- wurtzite aluminum nitride (space group No. 186), Pd_Al, N↑ − N↓ equivalent to 2 μB at q = -1 and 1 μB at q = -2: HISS (remark: such values missed their lab check) emission width at 0 K (electron capture at charge -1) 0.51 eV, emission width at 0 K (hole capture at charge -2) 0.51 eV
- 4H-silicon carbide, N_C-V_Si pair, hk pair with h on the C sublattice and k on the Si sublattice, net magnetic moment 1 μB when the charge is 0 and 2 μB when it is -1: DD-r2SCAN (remark: may be a broken-symmetry spin state; such values missed their lab check) emission width at 0 K (electron capture at charge 0) 0.33 eV, emission width at 0 K (hole capture at charge -1) 0.36 eV